Calculated properties

tetragonal Zr2AgIn [I4/mmm], neutral Zr_{In} defect, 32-atom cell / MS0 / density of states within about 0.4 eV of the Fermi energy: 0.983 states/eV per atom
rock-salt GaTe [Fm-3m], Se_{Te} defect, 1 in 16 / DFT-LDA / density of states within about 0.4 eV of the Fermi energy: 0.367 states/eV per atom
tetragonal PbTe2 [I4/mcm], Br_{Te} defect, 1 in 16 / r²SCAN / density of states within about 0.4 eV of the Fermi energy: 0.206 states/eV per atom
tetragonal HfNi2Si2 [I4/mmm] / r²SCAN+SOC / density of states within about 0.4 eV of the Fermi energy: 0.508 states/eV per atom
monoclinic Pd6CuIn5 [C2/m] / r²SCAN / density of states within about 0.4 eV of the Fermi energy: 0.357 states/eV per atom
tetragonal Zr2Zn3 [P4/mbm], neutral V_{Zr} defect, 30-atom cell / r²SCAN / density of states within about 0.4 eV of the Fermi energy: 0.613 states/eV per atom
hexagonal NiCu15 [P-6m2], neutral O_{i} defect, 48-atom cell / GGA-PBEsol / density of states within about 0.4 eV of the Fermi energy: 0.359 states/eV per atom
NiAsS [Pca21] / r²SCAN+SOC / density of states within about 0.4 eV of the Fermi energy: 0.538 states/eV per atom
monoclinic SrPdPO5 [C2/c], Ir_{Pd} defect, 1 in 4 / HISS / density of states within about 0.4 eV of the Fermi energy: 0.001 states/eV per atom / net spin magnetization integrated over the cell: 1 μ_B / largest on-site spin moment: 0.357 μ_B
tetragonal MgMoPd6 [P4/mmm], neutral Mo_{Pd} defect (next to 2 Mg, 2 Mo and 8 Pd), 32-atom cell / HISS / density of states within about 0.4 eV of the Fermi energy: 0.316 states/eV per atom
RhBi4 [C2/m] / vdW-DF-cx / density of states within about 0.4 eV of the Fermi energy: 0.548 states/eV per atom
hexagonal PtAg15 [P-6m2], neutral V_{Ag} defect (site 4 of 5), 32-atom cell / HSE / density of states within about 0.4 eV of the Fermi energy: 0.250 states/eV per atom
IrNi2 [I4/mmm] / r²SCAN / density of states within about 0.4 eV of the Fermi energy: 1.539 states/eV per atom
orthorhombic YSc3BiTe3 [Amm2] / LAK / density of states within about 0.4 eV of the Fermi energy: 0.661 states/eV per atom
monoclinic SrPt3P [C2/m], La_{Sr} defect, 1 in 6 / MS-B86bl (remark: doubtful: the cells may differ in a second way, such as a distortion that only some of them made, so their differences needn't come from the stated change) / density of states within about 0.4 eV of the Fermi energy: 0.395 states/eV per atom
tetragonal TiNiGe [P4/nmm], Nb_{Ti} defect, 1 in 8 / OFR2 / density of states within about 0.4 eV of the Fermi energy: 0.587 states/eV per atom
CaRh2GaGe [I4mm], neutral Rh vacancy, 25-atom cell / GGA-PBEsol / density of states within about 0.4 eV of the Fermi energy: 0.474 states/eV per atom
tetragonal MgLa6Sn [P4/mmm] / HSE / density of states within about 0.4 eV of the Fermi energy: 0.919 states/eV per atom
ScNiZn3 [Pm-3m], neutral Zn-on-Ni antisite, 30-atom cell / DFT-LDA / density of states within about 0.4 eV of the Fermi energy: 0.484 states/eV per atom
Ca3Pt4Zn7 [P-1], Ta substituting for Ca (18-fold site), 1 in 6 / HSE / density of states within about 0.4 eV of the Fermi energy: 0.322 states/eV per atom
tetragonal Ni2CuIn [I-4m2], neutral V_{In} defect, 32-atom cell / OFR2 (remark: doubtful: the average over energy may be far from the value at the Fermi level itself, and can even change the other way) / density of states within about 0.4 eV of the Fermi energy: 0.960 states/eV per atom
trigonal La3Rh9P2 [P-3m1], neutral Rh_{P} defect, 28-atom cell / HSE / density of states within about 0.4 eV of the Fermi energy: 0.639 states/eV per atom
orthorhombic Ta7Mo5 [Cmmm] / r²SCAN / density of states within about 0.4 eV of the Fermi energy: 0.801 states/eV per atom
NbSn2S6 [C2/m] / rVV10 / density of states within about 0.4 eV of the Fermi energy: 0.319 states/eV per atom